With r²SCAN, we obtain for WSi₂O₆ (space group C2/c) a ΔEf of -2.58 eV per atom. Calculations on GaNbO₄ (gallium niobate) (space group P2/c) with r²SCAN yield a ΔEf of -2.57 eV per atom.